Calculated properties

Compound & Space group & System & Theory & Result \\
\hline
Ti2BN & Cmcm & +0.75% shear strain between [100] and [010] & GGA-PBEsol & electronic density of states near the Fermi level (within about 0.2 eV) 0.359 states/eV per atom; strain energy 0.235 meV per atom; shear stress component 1.051 GPa \\
SrAl$_2$H$_2$ & P-3m1, trigonal & keeping the SrGa$_2$H$_2$ lattice & r²SCAN & electronic density of states near the Fermi level (within about 0.2 eV) 0.063 states/eV per atom; ħω_p (directional average) 1.885 eV; bare in-plane plasma frequency ω$_p$,ab 2.001 eV; bulk resistivity × MFP, directional mean 83.97 10⁻¹⁶ Ω m²; in-plane ρλ product 76.22 10⁻¹⁶ Ω m² \\